DFT results

A substitutionally disordered alloy of Y0.5Ca0.5PtGe2 (No. 71) was studied in DFT (r2SCAN), where its energy of mixing equals -2.9 meV per atom, its symmetric Margules parameter W equals -0.046 eV per shared site, its density equals 8.62 g/cm^3 and its V/V_Vegard − 1 equals 0.0 %.

A substitutionally disordered alloy of Pt0.952Ti0.048Se2 (No. 164) was studied in r²SCAN+rVV10, where its energy of mixing equals 10.7 meV per atom, its symmetric Margules parameter W equals 0.706 eV per shared site, its net spin moment ms equals 0.00 μ_B/atom, its density equals 8.91 g/cm^3 and its V/V_Vegard − 1 equals 1.3 %.

A substitutionally disordered alloy of Al0.5Ga0.5N (No. 186) was studied in DFT (r2SCAN), where its energy of mixing equals 4.2 meV per atom, its symmetric Margules parameter W equals 0.033 eV per shared site, its density equals 4.76 g/cm^3 and its V/V_Vegard − 1 equals 0.1 %.

Within DFT (r2SCAN), a substitutionally disordered alloy of La1.8Bi0.2Sn2O7 (No. 227) (remark: The cell didn't keep the structure that is given, since the atoms of one kind of site moved 0.08 Å together, so its values are those of a distorted form) is found to have an energy of mixing of -2.3 meV per atom, a symmetric Margules parameter W of -0.140 eV per shared site, a density of 6.91 g/cm^3 and a V/V_Vegard − 1 of 0.2 %.

A substitutionally disordered alloy of Ti3Si0.5Ge0.5C2 (No. 194) was studied in DFT (r2SCAN), where its energy of mixing equals 0.8 meV per atom, its symmetric Margules parameter W equals 0.019 eV per shared site, its density equals 4.97 g/cm^3 and its V/V_Vegard − 1 equals 0.0 %.

Within r²SCAN+U, a substitutionally disordered alloy of Zn0.25Fe0.75V2O4 (No. 88) is found to have an energy of mixing of 2.1 meV per atom, a symmetric Margules parameter W of 0.078 eV per shared site, a net spin moment ms of 0.14 μ_B/atom, a density of 4.92 g/cm^3 and a V/V_Vegard − 1 of 0.1 %.

A substitutionally disordered alloy of In0.5Ga0.5Se (No. 187) was studied in r²SCAN+rVV10, where its energy of mixing equals 13.0 meV per atom, its symmetric Margules parameter W equals 0.104 eV per shared site, its density equals 5.27 g/cm^3 and its V/V_Vegard − 1 equals 0.3 %.

Within DFT (r2SCAN), a substitutionally disordered alloy of Al1.25Y0.75O3 (No. 167) (remark: The cell didn't keep the structure that is given, since its atoms moved up to 1.3 Å from their sites, so its values are those of a distorted form) is found to have an energy of mixing of 120.5 meV per atom, a symmetric Margules parameter W of 1.285 eV per shared site, a density of 4.48 g/cm^3 and a V/V_Vegard − 1 of 4.7 %.